Computed values

Ni4Al (I4/m) was studied in EAM (force field), where its single-crystal elastic constant C44 equals 78.21 GPa, its Poisson's ratio (Voigt–Reuss–Hill average) equals 0.318, its longitudinal sound velocity v_l (polycrystalline) equals 5.217 km s⁻¹, its aggregate shear-wave velocity V_S equals 2.693 km s⁻¹ and its Debye characteristic temperature from elastic data equals 394.4 K.
ZrHg2Sb (I-4m2, tetragonal) was studied in PET-OMAD-S (machine-learned potential), where its single-crystal elastic constant C44 equals 31.45 GPa, its Poisson's ratio (Voigt–Reuss–Hill average) equals 0.348, its longitudinal sound velocity v_l (polycrystalline) equals 3.333 km s⁻¹, its aggregate shear-wave velocity V_S equals 1.609 km s⁻¹ and its Debye characteristic temperature from elastic data equals 193.4 K.
Co2Pd7 (P-31m, trigonal) was studied in MACE-MPA-0 (machine-learned potential), where its single-crystal elastic constant C44 equals 58.58 GPa, its Poisson's ratio (Voigt–Reuss–Hill average) equals 0.338, its longitudinal sound velocity v_l (polycrystalline) equals 4.740 km s⁻¹, its aggregate shear-wave velocity V_S equals 2.348 km s⁻¹ and its Debye characteristic temperature from elastic data equals 320.9 K.
Within CHGNet 0.3.0 (machine-learned potential), TlNiGaF6 (P312) is found to have a single-crystal elastic constant C44 of 6.62 GPa, a Poisson's ratio (Voigt–Reuss–Hill average) of 0.368, a longitudinal sound velocity v_l (polycrystalline) of 3.070 km s⁻¹, an aggregate shear-wave velocity V_S of 1.403 km s⁻¹ and a Debye characteristic temperature from elastic data of 184.6 K.